TaOF2 [C2/m] by HSE06+D3 => calculated band-gap energy 1.39 eV
Sr3(BO3)As [P6_3/mmc] by HSE06 hybrid DFT => calculated band-gap energy 2.78 eV